First-principles data

Sc2S2Se (space group R-3m) by r2SCAN+D3(BJ) → bulk modulus B 40 GPa